Calculated properties

## RuPbPAs (space group P3m1)
WC results
DOS within ~0.2 eV of E$_{F}$: 0.555 states/eV per atom
average Fermi velocity: 5.167 10⁵ m/s

## Sn$_{4}$CSi$_{3}$ (space group Pmm2)
LAK results
DOS within ~0.2 eV of E$_{F}$: 0.154 states/eV per atom

## PtCdInZn (space group P4mm)
GGA-PBEsol results
DOS within ~0.2 eV of E$_{F}$: 0.247 states/eV per atom
average Fermi velocity: 10.21 10⁵ m/s

## fluorite-type Ga$_{2}$Au
GGA-PBEsol results
DOS within ~0.2 eV of E$_{F}$: 0.307 states/eV per atom
average Fermi velocity: 11.17 10⁵ m/s
Voigt–Reuss–Hill shear modulus: 18.85 GPa
Hill-averaged Young's modulus: 52.76 GPa
elastic stiffness coefficient c$_{11}$: 102.6 GPa
elastic stiffness coefficient c$_{12}$: 79.55 GPa

## PbZnTa$_{2}$ (space group Pmmm)
RPBE results
DOS within ~0.2 eV of E$_{F}$: 0.576 states/eV per atom

## hcp Fe
r²SCAN results
DOS within ~0.2 eV of E$_{F}$: 1.149 states/eV per atom
average Fermi velocity: 3.752 10⁵ m/s
Voigt–Reuss–Hill shear modulus: 202.0 GPa
Hill-averaged Young's modulus: 501.7 GPa
energy relative to bcc: 659.6 meV atom⁻¹
measured: Fe (Im-3m): shear modulus = 80.26 GPa (298 K), Young's modulus = 211 GPa (electrolytic iron)

## MoTiN$_{2}$ (space group P-6m2), under biaxial strain of +2% in the (0001) plane
GGA-PBE results
DOS within ~0.2 eV of E$_{F}$: 0.387 states/eV per atom
average Fermi velocity: 1.956 10⁵ m/s

## ordered CuSe$_{0.5}$Te$_{0.5}$ (space group P-6m2), [0001] axis strained by +1.6%, remaining dimensions unchanged
GGA-PBE results
DOS within ~0.2 eV of E$_{F}$: 0.601 states/eV per atom
average Fermi velocity: 6.208 10⁵ m/s

## NiCoTiSi$_{6}$ (space group I4mm), P = 6 GPa
GGA-PBEsol results
DOS within ~0.2 eV of E$_{F}$: 0.324 states/eV per atom

## Sr2ScReO6 (space group Fm-3m)
PW91 results
DOS within ~0.2 eV of E$_{F}$: 0.421 states/eV per atom

## Pt$_{2}$HfCa (space group Amm2)
LDA results
DOS within ~0.2 eV of E$_{F}$: 0.506 states/eV per atom
average Fermi velocity: 4.602 10⁵ m/s

## Cu$_{2}$La (space group P6/mmm), (11-20) biaxial strain, ε$_{∥}$ = -1.5%, ε$_{⊥}$ = 0
GGA-PBEsol results
DOS within ~0.2 eV of E$_{F}$: 0.596 states/eV per atom
average Fermi velocity: 5.436 10⁵ m/s
elastic strain energy: 4.784 meV atom⁻¹
⟨σ$_{∥}$⟩ (tension positive): -2.547 GPa

## FeNi (space group Pm-3m), P = 7.5 GPa
LDA results
DOS within ~0.2 eV of E$_{F}$: 1.625 states/eV per atom
spin polarization P close to the Fermi level: -82.71 %
maximum atom-resolved spin moment: 2.667 μ_B
measured: Fe0.5Ni0.5 (alloy, Fm-3m) at ambient pressure: ordered moment = 2.6 μB (for Fe, neutron diffraction and magnetometry)

## MoW$_{2}$Si$_{6}$ (space group C2/m)
rev-vdW-DF2 results
DOS within ~0.2 eV of E$_{F}$: 0.084 states/eV per atom

## Cu$_{3}$Rh (space group Cmmm), under biaxial strain of -0.75% in the (001) plane
GGA-PBE results
DOS within ~0.2 eV of E$_{F}$: 0.744 states/eV per atom
average Fermi velocity: 3.798 10⁵ m/s
elastic strain energy: 1.319 meV atom⁻¹

## CuZr (space group Pm-3m)
r²SCAN results
DOS within ~0.2 eV of E$_{F}$: 1.362 states/eV per atom
average Fermi velocity: 2.937 10⁵ m/s

## PbTh (space group I4$_{1}$/amd)
r²SCAN results
DOS within ~0.2 eV of E$_{F}$: 0.893 states/eV per atom
average Fermi velocity: 4.057 10⁵ m/s

## A15 Nb3Sn (space group Pm-3n)
r²SCAN results
DOS within ~0.2 eV of E$_{F}$: 1.427 states/eV per atom

## NbCrN2 (space group P4/mmm), +3% uniaxial strain along [100], other dimensions held
GGA-PBEsol results
DOS within ~0.2 eV of E$_{F}$: 0.488 states/eV per atom
average Fermi velocity: 5.580 10⁵ m/s
spin polarization P close to the Fermi level: 9.30 %
maximum atom-resolved spin moment: 2.484 μ_B
longitudinal stress in uniaxial tension (+) or compression (−): 13.71 GPa

## orthorhombic AuTe2I (space group Pmma), +3% shear strain between [010] and [100]
GGA-PBEsol results
remark: doubtful
DOS within ~0.2 eV of E$_{F}$: 0.117 states/eV per atom

## InCrCN (space group P4/mmm)
GGA-PBE results
DOS within ~0.2 eV of E$_{F}$: 0.500 states/eV per atom
average Fermi velocity: 3.766 10⁵ m/s
spin polarization P close to the Fermi level: 53.53 %
maximum atom-resolved spin moment: 2.613 μ_B

## BiScInI (space group P-6m2)
GGA-PBE results
DOS within ~0.2 eV of E$_{F}$: 0.602 states/eV per atom

## NbSiCSn (space group P3m1)
GGA-PBE results
DOS within ~0.2 eV of E$_{F}$: 0.735 states/eV per atom

## V$_{2}$Ni$_{2}$N (space group P4/mmm)
LDA results
DOS within ~0.2 eV of E$_{F}$: 1.095 states/eV per atom